First-principles data

Within HSE06 hybrid DFT, Zr_Ti (site 4 of 4) in Hf3Ti4N7 (space group I4mm) (25% Zr substitution) is found to have a N(E) within ~0.4 eV of E_F of 0.288 states/eV per atom.